r2SCAN+rVV10 run on Si-alloyed polar Pca2₁ HfO2 with Si on 6.25% of cation sites, (001) film at -1% biaxial strain, one quasi-random Hf30Si2O64 cell, lowest unconstrained path found for polarization reversal in 32 formula units finished: volume per cation site (TS) = 32.61 Å3, calculated energy gap (at the transition state) = 4.99 eV
HSE06 ΔSCF on r2SCAN+rVV10 geometries run on AlN(0001) with 75% NH2 and 25% NH3 on the top-layer Al sites, surface N atom (bonded to 2 H and Al, and to Mo of the adsorbate; accepting an H bond from N, donating 2 H bonds to N; 0.2 Å above the adsorbate-free surface's top heavy atom) beside intact adsorbed MoO2Cl2, coverage 1.00 per nm² (remark: its lab check passed, but had no case like this; the slab has an unscreened polarization field; the slab's own field lowers the top's lines by roughly 0.55 eV against the substrate's) finished: N 1s binding energy (referenced to the vacuum level of the adsorbate-free surface, calibrated to one measured line) = 401.89 eV, N 1s binding energy shift relative to the substrate peak = 1.13 eV
CCSD(T)//ωB97X-D3(BJ) run on the gas-phase dissociative electron attachment e⁻ + InH2Br → InHBr⁻ + H (remark: not checked against measurements) finished: thermodynamic threshold (T = 0 K) = 0.62 eV
r2SCAN with HSE06 band edges run on α-Ga2O3, Sn atom occupying a Ga lattice site (SnGa), in the growth that favours it most, with chemical potentials relative to the elements of 0 eV for Sn and -0.93 eV for Ga (remark: not checked against measurements) finished: energy of formation for net charge +1 with the electron chemical potential at the VBM = -2.81 eV, defect formation energy at mid-gap = -0.49 eV
optB88-vdW//rev-vdW-DF2 run on reaction Al(N(CH3)2)2(iPr-amd)* → Al(N(CH3)2)2* + iPr-amd* on Al-terminated θ-CuAl2(001), iPr-amd: N,N'-diisopropylacetamidinate (remark: this method puts whole depositions too far uphill) finished: surface reaction energy ΔE, each adsorbate in its own cell = -0.34 eV
r2SCAN+rVV10 on rescaled rev-vdW-DF2 geometries run on atomic H on the stepped Ir(211) surface, 1.4 H atoms/nm², most stable site (remark: the same calculation in rev-vdW-DF2 missed its lab check on pure metals) finished: energy change per hydrogen atom adsorbed from H2 gas (negative if energy is released) = -0.89 eV
harmonic transition-state theory on rev-vdW-DF2 run on the reaction Ru(tmm)(CO)3* → Ru(CH2C(CH)CH2)(CO)3* + H* on Ru(0001) precovered with 1.9 tmm per nm², 1.59 nm² cell, tmm: trimethylenemethane (remark: this method missed its lab check on clean surfaces' barriers; may be too fast, as any rise to the separated fragments isn't counted) finished: log10 of the rate constant of the forward reaction in s⁻¹ at 200 °C = 9.2, log10 of the rate constant of the forward reaction in s⁻¹ at 300 °C = 9.9, log10 of the rate constant of the forward reaction in s⁻¹ at 400 °C = 10.3, log10 of the reactive uptake coefficient at 300 °C, excluding site blocking by the layer = 0.0
HSE06 on r2SCAN geometries run on amorphous InGaZnO4, Ga atom (with a share of the trapped electrons; neighbours O at 1.84, 1.84 and 1.94 Å; nearest metal Ga at 2.60 Å; 2.92 Å from the defect) at an O vacancy holding one H (charge -1; as H on metal; the missing O was bonded to 1 In, 1 Ga and 1 Zn; nearest metals Zn at 2.0 Å, In at 2.1 Å, Ga at 2.2 Å, Ga at 2.6 Å and Ga at 2.9 Å) (remark: such values missed their lab check; a learned potential made the glass; it may ionize in a larger cell; metals trap two of the electrons, and in HSE06 such forms are almost never as stable as charge +1) finished: ⁷¹Ga quadrupolar coupling constant C_Q = 27.0 MHz, electric-field-gradient (EFG) asymmetry η = 0.87